1. short-circuited VN(111)/wz-Zn0.67Mg0.33O(0001)/VN(111) heterostructure with each electrode terminated by its V plane, 8 cation planes thick, ordered alloy with zigzag chains of the rarer cation, rock-salt VN strained to fit the film, single domain, at the interface that the polarization points away from: r2SCAN+rVV10 (remark: not checked against measurements; an electrode reconstructed; an interface reacted) areal density of contacts from the film's Mg to the electrode's V 11.0 per nm², shortest length of contacts from the film's Mg to the electrode's V 2.93 Å, mean length of contacts from the film's Mg to the electrode's V 2.94 Å